Computed values

* orthorhombic Cd2SeTe (Pmn21), (100) surface plane, 8.9 Å thick film: BLYP surface energy γ 0.19 J/m²
* Rb2NaIrBr6 (P-3m1), (10-10) surface, 19.1 Å film: DFT (PBEsol) surface energy γ 0.09 J/m²
* orthorhombic GaAl2PAs2 (Immm), (001) surface plane, 11.3 Å thick film: DFT (LDA) (remark: doubtful: it includes the strain energy of another functional's geometry) surface energy γ 0.85 J/m²
* orthorhombic ScBiO3 (Pnma), (100) surface plane, 8.8 Å thick film: DFT (r2SCAN) surface energy γ 0.98 J/m²
* tetragonal Zr6AuAg (I4/mmm), (100) surface plane, 9.0 Å thick film: EAM (force field) surface energy γ 1.32 J/m²
* Pt2Ni3Al5 (P4/mmm), (110) surface, 6.3 Å film: optPBE-vdW (remark: doubtful: it includes the strain energy of another functional's geometry) surface energy γ 1.32 J/m²
* rhombohedral TaIr3 (R-3m), (0001) surface plane, 11.1 Å thick film: DFT (r2SCAN) surface energy γ 2.83 J/m²
* rutile-type SiO2, (100) surface plane, 8.4 Å thick film: DFT (PBEsol) surface energy γ 1.31 J/m²; vs lab value: SiO2 (amorphous): mean surface energy 0.259 J/m² (296 K, surface enthalpy, dried precipitated silica gel, heat of solution calorimetry)